Calculated properties

We ran DFT-HSE06 on Nb2Sn3S6Se4 in P3m1 and found that its electronic density of states near the Fermi level (within about 0.4 eV) is 0.220 states/eV per atom.